Simulation summary

The recoil ejection of WCl from the surface of clean W(110) surface after addition of 10.6 Cl/nm² (10.86 eV center-of-mass recoil of WCl along the outward normal, with its W atom 2.38 Å below the highest atom and 10 W-W bonds to the substrate, cell area 0.85 nm², T = 0 K, one trajectory) was studied in r2SCAN molecular dynamics, where its maximum restoring force on WCl equals 4.52 eV/Å, its WCl rise at max. force equals 1.38 Å, its angle between the WCl velocity and the surface normal at the moment of escape equals 0 degrees, its E_trans,∥(WCl) on clearing the surface equals 0.00 eV, its rotation-vibration kinetic energy of the WCl fragment as it breaks free of the surface equals 0.02 eV and its instantaneous kinetic energy of the substrate atoms as the WCl breaks clear equals 1.05 eV.